AgOSbSe (P3m1, #156) was studied in MACE-MPA-0 (machine-learned potential), where its lowest zone-centre optic mode frequency (negative when imaginary) equals -137.4 1/cm.

Within GGA-PBEsol, C2Co3Fe3Pb2 (Pmmm, #47) is found to have a cell length a of 3.847 Å, a b-axis lattice constant of 3.864 Å, a c-axis lattice parameter of 7.732 Å, a mass per unit volume of 11.31 g cm⁻³ and a mean nearest-neighbor separation of 2.087 Å.

alpha-NiS (+2.4% (11-20) biaxial strain, out-of-plane dimension fixed) was studied in PET-OMat-S (machine-learned potential), where its strain energy per atom equals 12.84 meV/atom and its mean in-plane stress σ_∥ (positive = tensile) equals 6.064 GPa.

Within GGA-PBEsol, Cd2S3SeZn2 (P3m1, #156) (uniaxial [0001] strain of +1%) is found to have a theoretical direct gap E_g,dir of 1.021 eV.

Ce3ZrO8 (C2/m) was studied in GGA-PBEsol (remark: doubtful), where its m_e* equals 7.22 mₑ.

Within PET-OMat-S (machine-learned potential), YHfFe4 (F-43m) is found to have an E_f of -0.14 eV per atom.

Within LDA, AuScTe2 (P-6m2, #187) (at 2 GPa) is found to have a cell length a of 4.540 Å, a c-axis lattice parameter of 20.04 Å, a mass per unit volume of 6.920 g cm⁻³, a mean nearest-neighbor separation of 2.666 Å and an avg. 1NN shell distance (Sc site) of 2.716 Å.

CNaO3Rb (P3m1, #156) (uniaxial [0001] strain of -0.5%) was studied in HSE06@PBE, where its theoretical energy gap equals 4.74 eV.

Ga3O7P (R3m, #160) was studied in GGA-PBEsol, where its lowest zone-centre optic mode frequency (negative when imaginary) equals 63.81 1/cm.

Within GGA-PBE, HoTiFe8Co3 (Imm2) is found to have a volume of 12.8 Å³ per atom.

CoSe (P63/mmc, #194) (at 2 GPa) was studied in GGA-PBEsol, where its near-Fermi-level density of states (DOS, window half-width ≈ 0.2 eV) equals 0.902 states/eV per atom and its mean carrier speed at the Fermi energy equals 3.256 10⁵ m/s.

BaCu3H2O10V2 (C2/m, #12) (+1% (010) biaxial strain) was studied in PET-MAD-S 1.6 (machine-learned potential), where its strain energy per atom equals 1.044 meV/atom and its mean in-plane stress σ_∥ (positive = tensile) equals 1.403 GPa.

Within WC, N2NbTi (C2/m, #12) is found to have a theoretical energy gap of 0.00 eV.

Within RPBE, GeNi2Si (Pmc21, #26) is found to have a theoretical energy gap of 0.00 eV.

A freestanding sheet of PtSe4Sn (strained -1.5% along both in-plane axes) was studied in r²SCAN, where its IP equals 5.72 eV.

Within GGA-PBEsol, PbGe (F-43m) is found to have a mass per unit volume of 7.359 g cm⁻³, a mean nearest-neighbor separation of 2.737 Å, a cell length a of 6.321 Å and an avg. NN distance at the Pb site (4 neighbors) of 2.737 Å.

Within WC, fluorite CdF2 (Fm-3m) (-4.5% uniaxial strain along [110], other dimensions held) is found to have a m_e* of 0.38 mₑ. When unstrained CdF2 (Fm-3m) is measured, the electron mass is 0.4 m_e.

Si3Sn (P3m1, #156) was studied in r²SCAN, where its mass per unit volume equals 3.590 g cm⁻³, its mean nearest-neighbor separation equals 2.437 Å, its cell length a equals 4.025 Å, its c-axis lattice parameter equals 13.38 Å and its avg. NN distance at the Sn site (4 neighbors) equals 2.544 Å.

GaN2Y (Pmc21, #26) (using the InGaN2 cell parameters) was studied in GGA-PBEsol (remark: doubtful), where its hole effective mass (harmonic mean over directions) equals 2.598 mₑ.

CdO6Zn5 (P3m1, #156) was studied in GGA-PBE (remark: doubtful: the gap is so narrow that the bands may be inverted), where its hole effective mass (harmonic mean over directions) equals 0.303 mₑ.

Within GGA-PBE, C14GeSn (P-42m, #111) is found to have a mass per unit volume of 4.866 g cm⁻³, a mean nearest-neighbor separation of 1.684 Å, a cell length a of 3.941 Å, a c-axis lattice parameter of 7.900 Å and an avg. NN distance at the C site (4 neighbors) of 1.690 Å.

Al2AsP (R3m, #160) (+1.5% (11-20) biaxial strain, out-of-plane dimension fixed) was studied in GGA-PBEsol, where its strain energy per atom equals 5.503 meV/atom and its mean in-plane stress σ_∥ (positive = tensile) equals 2.699 GPa.

Cr3MoO8 (Pm, #6) was studied in PET-OMat-S (machine-learned potential) (remark: without LO-TO splitting), where its maximum zone-center phonon frequency (no LO-TO splitting) equals 656 1/cm.

Within PBE+D3(BJ), AsBrCd2 (P3m1, #156) (remark: without LO-TO splitting) is found to have a maximum zone-center phonon frequency (no LO-TO splitting) of 195 1/cm.